DFT results

DFT (PBEsol) predicts that neutral interstitial tellurium in RbTe [Pbam] (supercell size: 32 atoms) has a maximum host-atom displacement of 2.658 Å.